TiZrSnS6 (space group Cm), -0.8% biaxial strain in the (001) plane
functional: rVV10
cell volume per atom: 22.2 Å³/atom

Ag3Zn (space group Pm-3m, #221)
functional: PET-OMAD-S (machine-learned potential)
cell volume per atom: 15.9 Å³/atom

CuTiSc (space group P4/nmm, #129)
functional: PET-OMAD-S (machine-learned potential)
cell volume per atom: 16.8 Å³/atom

GaMgPt2 (space group P4/mmm, #123)
functional: PBEsol
cell volume per atom: 15.0 Å³/atom

ZnRbAs (space group P4/nmm, #129)
functional: LDA
cell volume per atom: 24.3 Å³/atom

Mo4W2TaTi (space group R-3m, #166)
functional: PET-MAD-S 1.6 (machine-learned potential)
cell volume per atom: 16.1 Å³/atom

Ga2Ag3Ca (space group Cmmm, #65), (001) in-plane biaxial strain of -2%
functional: HISS
cell volume per atom: 19.3 Å³/atom

Sn2Mn2Sr (space group I4/mmm, #139)
functional: PBEsol
cell volume per atom: 22.9 Å³/atom